Within DD-PBE0 on HSE06 geometries, Ti on Al's site next to interstitial H in wurtzite AlN in P63mc (charge +1, spin 1/2, about Cs symmetry, nucleus: Al with 4 N at 1.87 to 1.89 Å, 3.16 Å from the atom with the most spin, mean of 2 alike) (remark: this charge is never the stable one; the isotropic part lacks core polarization) is found to have a ²⁷Al isotropic hyperfine coupling constant of 12.1 MHz and a b(²⁷Al) = (A∥ − A_iso)/2 of 1.04 MHz.